- fluorinated wurtzite ZnO(0001), with 5.6 bridging F per nm², surface Zn atom (bonded to 3 O and F; 1.3 Å below the surface's top heavy atom; one of 6 alike): HSE06 ΔSCF on r²SCAN+rVV10 geometries (remark: its lab check passed, but had no case like this; the slab has an unscreened polarization field; its calibration, in a metal, may not carry over) Zn 2p3/2 binding energy (referenced to the vacuum level, calibrated to one measured line) 1027.17 eV
- bare amorphous InGaZnO4, surface Zn atom (bonded to 4 O; 1.8 Å below the adsorbate-free surface's top heavy atom) beside intact adsorbed RuCp2, coverage 0.86 per nm²: HSE06 ΔSCF on r²SCAN+rVV10 geometries (remark: its lab check passed, but had no case like this; one small patch, and a learned potential made the glass; its calibration, in a metal, may not carry over; a bond of the surface opens) BE(Zn 2p3/2) relative to E_vac of the surface prior to adsorption (single-line experimental calibration) 1027.59 eV